DFT results

NaTaN2 (R-3m), neutral N vacancy, 28-atom cell, from the pure elements
functional: MS2
remark: doubtful: it includes the strain energy of another functional's geometry
energy of formation: 2.94 eV

Ga2Al2SiO8 (C2/m, #12), neutral interstitial lithium atom (Li_{i}), 39-site supercell, all Δμ = 0 relative to the elemental phases
functional: DFT (PBEsol)
energy of formation: 0.54 eV

C15 HfZn2 (Fd-3m), Sc substituting for Hf, 1 in 8
functional: r2SCAN meta-GGA
remark: doubtful: it includes the strain energy of another functional's geometry
substitutional energy: -0.27 eV

GaSe, Sn substituting for Ga in a sheet, 1 in 18
functional: DFT-LDA
work function Φ: 4.13 eV

copper(I) sulfate (Fddd, #70), atomically thin sheet, layer count 3
functional: PBEsol+D3(BJ)
ionisation energy: 5.17 eV

Na6O2BrCl (Fm-3m, #225)
functional: PW91
mean atomic volume: 19.3 Å³/atom

SnGeSi2O8 (C2, #5), neutral oxygen self-interstitial (O_{i}), 24-atom simulation cell
functional: r2SCAN meta-GGA
calculated largest eigenvalue gap in the neighborhood of the Fermi level: 3.058 eV
calculated energy of the lowest unoccupied state relative to the highest occupied state: 3.058 eV

Al2Ga2As3Sb (Pmm2)
functional: r2SCAN meta-GGA
remark: doubtful
harmonic mean of the directional hole effective masses: 0.177 m_e

ScInAl2N4 (Pm, #6)
functional: DFT (PBE)
mean bond length at the Al site for 4-fold coordination: 1.935 Å

Ti2Rh3Co3 (P-4m2), Ni substituting for Co (next to 4 Co, 4 Rh and 4 Ti), 16.7% Ni
functional: DFT (PBE)
cell parameter a: 3.722 Å
lattice parameter c: 7.477 Å
average nearest-neighbor distance at the 12-coordinate dopant site: 2.608 Å
lattice volume change on a per-atom basis: 0.181 %

cubic indium nitride(110) surface, film 3.6 angstroms in thickness
functional: DFT (PBE)
calculated band gap: 1.15 eV
observed: bulk InN (zincblende, F-43m): band gap 0.61 eV (direct)

Al2PAs(11-20) surface (R3m, #160), film 7.9 angstroms in thickness
functional: PBE+D3
calculated band gap: 1.27 eV